Simulation summary

* α-cristobalite SiO₂(101) surface with 4.9 single silanol groups per nm², surface O atom (bonded to H and Si, and to In of the adsorbate; donating an H bond to O; 0.1 Å below the adsorbate-free surface's top heavy atom) beside the adsorbed product of the step O-H* + InMe3 → O-InMe2* + CH4, surface coverage 0.61 nm⁻²: r2SCAN ΔSCF on r2SCAN+rVV10 geometries (remark: its lab check passed, but had no case like this; the product may have lower forms) binding energy Eb of the oxygen 1s level with respect to the vacuum level of the surface without adsorbates (calibrated to one measured line) 539.07 eV, O 1s chemical shift referenced to the substrate's own O 1s line 1.10 eV, initial-state contribution to the substrate-referenced oxygen 1s binding-energy shift 0.94 eV, final-state contribution to the O 1s core-level shift relative to the substrate peak 0.16 eV
* aminated m-HfO₂(001) with 3.8 bridging NH₂/nm² and 3.8 bridging OH/nm², surface O atom (bonded to H and 2 Hf, and to Hf of the adsorbate; donating an H bond to O; 0.9 Å below the adsorbate-free surface's top heavy atom) beside the adsorbed product of the step N-H* + HfCl4 → N-HfCl3* + HCl, surface coverage 0.95 nm⁻²: PBEsol ΔSCF on r2SCAN+rVV10 geometries (remark: its lab check passed, but had no case like this; the surface is metastable, as it has a lower form; the product may have lower forms) binding energy Eb of the oxygen 1s level with respect to the vacuum level of the surface without adsorbates (calibrated to one measured line) 536.36 eV, O 1s chemical shift referenced to the substrate's own O 1s line 1.55 eV
* a-Al₂O₃ functionalized with OH at 7.2 groups/nm², surface O atom (bonded to H and 2 Al; donating an H bond to O; 2.6 Å below the adsorbate-free surface's top heavy atom) beside intact adsorbed HfBr4, surface coverage 0.90 nm⁻²: r2SCAN ΔSCF on r2SCAN+rVV10 geometries (remark: its lab check passed, but had no case like this; one small patch, and a learned potential made the glass; the surface is metastable, as it has a lower form; a bond of the surface opens) binding energy Eb of the oxygen 1s level with respect to the vacuum level of the surface without adsorbates (calibrated to one measured line) 537.81 eV, O 1s chemical shift referenced to the substrate's own O 1s line 1.77 eV, initial-state contribution to the substrate-referenced oxygen 1s binding-energy shift 1.23 eV, final-state contribution to the O 1s core-level shift relative to the substrate peak 0.54 eV